DFT results

ferroelectric orthorhombic hafnia, V$_\text{O}$ defect, on the O site with 4 Hf neighbours at a mean 2.18 Å, net spin 0 μB at charge 0 and 1 μB at charge -1 by DD-r2SCAN (remark: such values missed their lab check) -> relaxation energy in charge state 0, from the equilibrium geometry of charge state -1 0.91 eV, Huang–Rhys factor S for relaxation in charge state 0 from the geometry of charge state -1 27, effective phonon energy at charge 0, 0/-1 configuration coordinate 27 meV, relaxation energy in charge state -1, from the equilibrium geometry of charge state 0 0.81 eV, Huang–Rhys factor S for relaxation in charge state -1 from the geometry of charge state 0 24, effective phonon energy at charge -1, 0/-1 configuration coordinate 26 meV
quartz (silica) (P3$_2$21, no. 154), Mg$_\text{Si}$-Sn$_\text{Si}$, net spin 1 μB at charge +1 and 0 μB at charge 0 by HISS (remark: it has rearranged away from the named sites; the same atoms are lower as another defect; such values missed their lab check) -> relaxation energy in charge state +1, from the equilibrium geometry of charge state 0 1.98 eV, Huang–Rhys factor S for relaxation in charge state +1 from the geometry of charge state 0 60, effective phonon energy at charge +1, +1/0 configuration coordinate 29 meV, relaxation energy in charge state 0, from the equilibrium geometry of charge state +1 2.04 eV, Huang–Rhys factor S for relaxation in charge state 0 from the geometry of charge state +1 51, effective phonon energy at charge 0, +1/0 configuration coordinate 35 meV
β-silicon nitride, N$_\text{Si}$ defect, net spin 1 μB at charge +2 and 0 μB at charge +1 by DFT-HSE06 (remark: a lower electronic state was found; such values missed their lab check) -> relaxation energy in charge state +1, from the equilibrium geometry of charge state +2 1.34 eV
4H-silicon carbide, C$_\text{i}$ defect, net spin 0 μB at charge +2 and 1 μB at charge +1 by HISS (remark: such values missed their lab check) -> relaxation energy in charge state +2, from the equilibrium geometry of charge state +1 0.60 eV, Huang–Rhys factor S for relaxation in charge state +2 from the geometry of charge state +1 9.0, effective phonon energy at charge +2, +2/+1 configuration coordinate 62 meV, relaxation energy in charge state +1, from the equilibrium geometry of charge state +2 0.59 eV, Huang–Rhys factor S for relaxation in charge state +1 from the geometry of charge state +2 8.5, effective phonon energy at charge +1, +2/+1 configuration coordinate 64 meV
diamond cubic Si (Fd-3m), Sb on Si's site next to a vacancy of Si, net spin 1 μB at charge 0 and 0 μB at charge -1, in a metastable form at charge 0 by DFT-HSE06 (remark: the spin is unsure; may be a broken-symmetry spin state; it has rearranged away from the named sites; a lower electronic state was found; such values missed their lab check) -> relaxation energy in charge state 0, from the equilibrium geometry of charge state -1 0.22 eV, relaxation energy in charge state -1, from the equilibrium geometry of charge state 0 0.51 eV